Simulation summary

- lanthanum actinium chromium sulfide (LaAcCrS4) [I4mm, No. 107], double counting: following, kelvin: 600: PBEsol+DMFT at 600 K, paramagnetic paramagnetic DMFT band gap 0.0 eV, largest long-lived local moment of the paramagnet along a single axis from dynamical mean-field theory 3.7 Bohr magnetons, max. local √⟨m_z²⟩ (DMFT) 3.85 Bohr magnetons
- tantalum niobium oxide (TaNb2O3) [P4/mmm, No. 123], double counting: following, kelvin: 600: PBEsol+DMFT at 600 K, paramagnetic paramagnetic DMFT band gap 0.0 eV, correlation-induced mass enhancement calculated with DMFT 1.1, Sommerfeld coefficient γ per formula unit from DMFT 6.8 mJ/(mol K²), largest long-lived local moment of the paramagnet along a single axis from dynamical mean-field theory 0.1 Bohr magnetons, max. local √⟨m_z²⟩ (DMFT) 1.58 Bohr magnetons
- MnFeIr4 [P4/mmm], double counting: fixed, kelvin: 600: PBEsol+DMFT at 600 K with a fixed double counting, paramagnetic paramagnetic DMFT band gap 0.0 eV, largest long-lived local moment of the paramagnet along a single axis from dynamical mean-field theory 2.8 Bohr magnetons, max. local √⟨m_z²⟩ (DMFT) 3.17 Bohr magnetons
- titanium copper germanide (Ti6CuGe) [Pm-3, No. 200], double counting: fixed, kelvin: 600: PBEsol+DMFT at 600 K with a fixed double counting, paramagnetic paramagnetic DMFT band gap 0.0 eV, correlation-induced mass enhancement calculated with DMFT 1.2, Sommerfeld coefficient γ per formula unit from DMFT 12.2 mJ/(mol K²), largest long-lived local moment of the paramagnet along a single axis from dynamical mean-field theory 0.2 Bohr magnetons, max. local √⟨m_z²⟩ (DMFT) 1.67 Bohr magnetons